{"compound": "otherwise clean Al0.25Ga0.75N(10-10)", "system": "reaction CH3* + H* → CH4(g) (recombinative desorption) at two bonded surface atoms (Ga-CH3 and N-H), 1.29 nm² cell", "method": "r2SCAN+rVV10", "remark": "one random arrangement of the alloy", "zero-point energy difference between transition state and initial state [eV]": -0.14, "zero-point vibrational energy (ZPVE) correction to the reaction energy for forming the separated products [eV]": -0.07}
{"compound": "gaseous ZrMeCl⁺", "system": "doublet, cation of: chloro(methyl)zirconium", "method": "ωB97X-D3(BJ)", "d(Zr–C) [Å]": 2.122, "d(Zr–Cl) [Å]": 2.252, "C–Zr–Cl angle [degrees]": 105}
{"compound": "bare TiN(100)", "system": "surface Ti atom (bonded to 5 N, and to O of the adsorbate; 0.1 Å below the adsorbate-free surface's top heavy atom) beside intact adsorbed H2O2, coverage 0.86 per nm²", "method": "r2SCAN ΔSCF on r2SCAN+rVV10 geometries", "remark": "its lab check passed, but had no case like this; at best metastable, as a reacted form is lower", "Ti 2p3/2 binding energy shift relative to the substrate peak [eV]": 0.11, "initial-state part of BE(Ti 2p3/2) − BE(substrate Ti 2p3/2) [eV]": 0.19, "screening component of the substrate-referenced titanium 2p3/2 binding-energy shift [eV]": -0.08}
{"compound": "gas-phase reaction Zr(NMe2)3(OPh) → Zr(NMe2)3 + OPh", "method": "r2SCAN-D4//PBE0-D3(BJ)", "remark": "not checked against measurements", "BDE_298 [kJ/mol]": 403.8}
{"compound": "complex formation in aqueous solution according to [Cu(H2O)4]⁺ + C6H5N3 ⇄ [Cu(C6H5N3)(H2O)2]⁺ + 2 H2O", "system": "ligand, in any protonation state: benzotriazole", "method": "PBE0-D3(BJ)/SMD//B3LYP-D4 with no outer waters", "remark": "the same calculation in ωB97M-V/SMD missed its lab check; the method's mean absolute error on like measurements is 8.8 log units", "decadic logarithm of the complexation constant at 25 °C": 6.3}
{"compound": "bare Co(0001)", "system": "reaction [C6H5N]H* + CoCp2 → [C6H5N]Co(C5H5)* + CpH (CoCp2 = bis(cyclopentadienyl)cobalt) at a full inhibitor layer of aniline (bound by aniline → C6H6N* + ½ H2; 2.0 per nm²), 1.47 nm² cell", "method": "r2SCAN+rVV10", "remark": "not checked against measurements", "ΔE_rxn (separated reactants → separated products) [eV]": -0.14}
{"compound": "Ti/1T-HfS2 monolayer with one upper-face S monovacancy (one Ti atom, no substrate)", "method": "rev-vdW-DF2 on r2SCAN+rVV10 geometries", "remark": "not checked against measurements; may not be converged", "Ea for penetration of the sheet from above, from the landing site [eV]": 1.73, "penetration barrier from below, relative to the landing site [eV]": 2.43}
{"compound": "a-In–Ga–Zn–O with cation ratio In:Ga:Zn = 3:2:1", "system": "H atom (neighbours Ga at 1.81 Å (which has 4 O), In at 1.95 Å (5 O); nearest O at 2.40 and 2.47 Å) at interstitial H (charge -1; as H on metal; nearest metals Ga at 1.8 Å, In at 2.0 Å, Zn at 2.4 Å, In at 2.5 Å and Ga at 2.8 Å)", "method": "HSE06 on r2SCAN geometries", "remark": "such values missed their lab check, which had only other elements; a learned potential made the glass; usually not the lowest form at this charge; includes a lasting rearrangement of the glass", "nuclear quadrupole coupling constant C_Q of ²H [MHz]": 0.061, "electric-field-gradient (EFG) asymmetry η": 0.12}
{"compound": "2-atom W cluster on H-covered Ge(100)-(2×1), each dimer atom bearing one H", "system": "most stable isomer identified, with any surface reaction", "method": "r2SCAN+rVV10", "remark": "it reacts with the surface, and a lower structure may well be missing", "shortest W-W bond length in the cluster [Å]": 2.39, "nearest-neighbour distance to surface H [Å]": 1.71, "net Bader charge of the cluster [e]": 2.03, "net spin magnetisation of the cluster by Hirshfeld partitioning [μ_B]": 0.0, "binding energy of the cluster to the surface, relative to the free cluster in the same frozen geometry (positive if bound) [eV]": 8.11}
{"compound": "a-In–Ga–Zn–O with cation ratio In:Ga:Zn = 2:1:2", "system": "O atom (bonded to 2 In and 2 Zn; 2.72 Å from the defect) at an O vacancy holding one H (charge -1; as H on metal; the missing O was bonded to 3 In; nearest metals In at 2.1 Å, In at 2.1 Å, In at 2.2 Å, Ga at 3.3 Å and In at 3.3 Å)", "method": "r²SCAN", "remark": "not checked against measurements; a learned potential made the glass; metals trap two of the electrons, and in HSE06 such forms are almost never as stable as charge +1; without the cell's charged background, about 0.2 eV higher per unit of positive charge; with the core hole its sign may differ", "O 1s BE shift (initial state only) vs. mean O BE of the defect-free film [eV]": 0.17, "initial-state contribution to the O 1s binding energy shift, referenced to the same atom with no defect present [eV]": 0.05}
{"compound": "cubic molybdenum", "space_group": "Im-3m", "system": "free-standing (111) nanofilm (thickness 0.73 nm), thickness: 8 atomic layers, top-side adsorbate: ordered N at 5.8 atoms/nm², temperature: 300 K, transport direction: [10-1]", "method": "r²SCAN", "remark": "not checked against measurements", "ballistic conductance per unit width for a Fermi level shift of -0.2 eV [G₀/nm]": 5.64, "ballistic conductance per unit width for a Fermi level shift of -0.1 eV [G₀/nm]": 5.02, "ballistic conductance per unit width for a Fermi level shift of +0.1 eV [G₀/nm]": 3.56, "ballistic conductance per unit width for a Fermi level shift of +0.2 eV [G₀/nm]": 5.51}
{"compound": "the reaction Ir(cyclo[CCH2CH2CHCHCH2CH2CH])(Cp)* → Ir(Cp)* + cyclo[CCH2CH2CHCHCH2CH2CH]* on Ir(211)", "method": "RPBE//rev-vdW-DF2", "remark": "the barrier may be far too high, as the path may not begin at the reactant's lowest pose", "ETS − EIS, with the adsorbed reactant as initial state [eV]": 0.77}
{"compound": "reaction Co(iPr-amd)2(g) + AlI3(g) → CoAl(s) + 2 CH3CN(g) + 7/2 C2H4(g) + 2 HCN(g) + 3/2 I2(g) + 3 CH4(g)", "system": "iPr-amd: N,N'-diisopropylacetamidinate", "method": "ωB97M-V with measured sublimation enthalpies and rev-vdW-DF2's formation energy of the solid", "remark": "this method missed its lab check", "reaction enthalpy at 298 K [eV]": 7.29}
{"compound": "a shorted capacitor of wurtzite AlN (0001) between W(111) electrodes", "system": "8 cation planes thick, bcc W strained to fit the film, abrupt single-domain model", "method": "TASK on r2SCAN+rVV10 geometries", "remark": "the same calculation in r2SCAN+rVV10 missed its lab check; includes any change in the interface's bonding", "change in electron Schottky barrier height on polarization reversal (P away from minus toward the electrode) [eV]": 0.29}
{"compound": "non-crystalline SiBCN with 8 atom % H (represented by Si28B24N54C8H10)", "system": "reaction Si-C + HF → Si-F + H-C of one molecule with one Si-C bond, at one 1.77 Å bond picked for a low product, with the attacked Si bonded to 2 N and 1 C, and the leaving C to 1 B and 2 Si at angles of 110° and 117° to the bond", "method": "r2SCAN+rVV10", "remark": "the glass is a bond-switching model; other bonds change too; this glass's gap and easiest reactions may be those of defects; the molecule splits at another bond first; the attacked bond doesn't fully break", "zero-point vibrational energy correction to the reaction energy (isolated molecule and bare glass as reactants) [eV]": 0.12}
{"compound": "3C-carborundum", "space_group": "F-43m", "system": "diffusion of interstitial As, path: the lowest for long-range travel, charge +1", "method": "HSE", "remark": "a change of spin could lower the barrier; not checked against measurements", "migration energy barrier [eV]": 3.32}
{"compound": "cubic copper", "space_group": "Fm-3m", "system": "free-standing (100) nanofilm (thickness 0.72 nm), thickness: 4 atomic layers, adsorbate: Cl (ordered, top side only), coverage: 7.8 atoms/nm²", "method": "r²SCAN", "relaxed interlayer distance between layers 1 and 2 from the top [Å]": 1.800, "relaxed interlayer distance between layers 2 and 3 from the top [Å]": 1.814, "relaxed interlayer distance between layers 3 and 4 from the top [Å]": 1.736}
{"compound": "amorphous Si3N4, surface groups: 4.3 NH2/nm² + 4.3 NH/nm²", "system": "reaction N-H* + Hf(OiPr)4 → N-Hf(OiPr)3* + iPrOH (Hf(OiPr)4 = tetraisopropoxohafnium) at a full inhibitor layer of acetic acid (bound by AcOH + NH2* → C2H3O2* + NH3; 4.3 per nm²), 1.16 nm² supercell", "method": "HSE06-D3(BJ)//r2SCAN+rVV10", "remark": "not checked against measurements; its edge-sharing tetrahedra may be unusually reactive; one patch of a glass that a learned potential made; the slab has a lower form", "apparent barrier (transition state vs. separated reactants) [eV]": 0.81, "shift of the transition-state energy by the inhibitor, inhibited less uninhibited surface, each at its best site [eV]": 2.03, "reaction energy to the adsorbed products, relative to the separated reactants [eV]": 0.40, "ΔE_rxn (separated reactants → separated products) [eV]": 0.20}
{"compound": "a 5-atom Ti cluster on monolayer 1T-HfS2", "system": "unreacted with the surface", "method": "GGA-PBEsol", "remark": "the same calculation in r2SCAN+rVV10 missed its lab check", "energy of the heaped or upright form less the flat-lying form [eV]": 0.54}
{"compound": "gas-phase dissociative electron attachment e⁻ + Zr(MeCp)Me(OMe) → Zr(MeCp)Me + OCH3⁻", "method": "r2SCAN-D4//ωB97X-D3(BJ)", "remark": "not checked against measurements", "minimum energy thermochemically required for the reaction at 0 K [eV]": 3.51}
{"compound": "gas-phase dissociative ionization e⁻ + LaCl3(OMe2) → LaCl3 + Me2O⁺ + 2 e⁻", "method": "ωB97M-V//ωB97X-D3(BJ)", "remark": "not checked against measurements", "minimum energy thermochemically required for the reaction at 0 K [eV]": 10.94}
{"compound": "an adlayer of Cp on Ni(111)", "system": "0.85 nm² cell", "method": "r2SCAN+rVV10//rev-vdW-DF2", "remark": "not checked against measurements", "adlayer formation energy per adsorbate at 1.2/nm², with gaseous CH4 and H2 as reference states [eV]": 4.83, "adlayer formation energy per adsorbate at 2.4/nm², with gaseous CH4 and H2 as reference states [eV]": 4.98, "adlayer formation energy per adsorbate at 3.5/nm², with gaseous CH4 and H2 as reference states [eV]": 5.15}
{"compound": "extra ruthenium atom in organosilicate glass (SiCOH) with one methyl group per three Si", "system": "charge state q = +1, arithmetic mean over cells", "method": "r²SCAN", "remark": "the glass is a bond-switching model", "Bader charge of Ru at the start of migration [e]": 0.78, "total spin moment at the initial state (IS) of the hop [μ_B]": 3, "NN distance of Ru (initial state, IS, of the migration path) [Å]": 2.19, "deformation energy of the glass, initial site of the hop [eV]": 0.42}
{"compound": "surface decomposition of SiBrI* to SiI* + Br* on the Si termination of TaSi2(10-12)", "method": "optB88-vdW//rev-vdW-DF2", "remark": "the same calculation in rev-vdW-DF2 missed its lab check", "ETS − EIS, with the adsorbed reactant as initial state [eV]": 0.17}